With r2SCAN + T-matrix, we obtain for a K(Si) center in 3C-SiC (charge state +1, 2 unpaired electrons) (remark: not checked against measurements; the defect's scattering is probably a little low; a weak resonance can come from the cell's size; leaves out scattering by the defect's spin or reorientation) a resonant phonon-scattering frequency of 4.6 THz.